DFT results

Q: What does ωB97M-V//ωB97X-D3(BJ) give for gaseous Cu(nacnac)(OH2) (name: aqua(N,N'-dimethyl-2,4-pentanediiminato)copper)?
A: The N 2p share of the orbital emptied by vertical ionization is 46 %, the C 2p share of the orbital emptied by vertical ionization is 42 %, the H 1s share of the orbital emptied by vertical ionization is 5 %, the Cu 3d share of the orbital emptied by vertical ionization is 4 % and the root-mean-square radius of the orbital emptied by vertical ionization is 2.0 Å.